First-principles data

| Formula | Case | Functional | Remark | Energy of mixing from SiSSe and SnSSe as such sheets [meV/atom] |
|---|---|---|---|---|
| SnSiS2Se2 | sheet | r2SCAN | doubtful: the cell and its end members may not have kept one structure | 50.88 |